Computed values

According to r2SCAN+rVV10, the reaction H(g) → H(surface) on H-adsorbed Al(110) (θ = 17.8 H/nm², initially adsorbate-free surface) (A = 0.90 nm² per surface cell) (remark: this method missed its lab check; a rebuilt layer, which a real surface needn't reach) has a mean reaction energy (from zero up to this coverage) of -2.33 eV.